Simulation summary

[r2SCAN] UAu2Si2 in P4/nmm (remark: not the ground state; doubtful: it includes the strain energy of another functional's geometry): formation energy from the elements = -0.31 eV/atom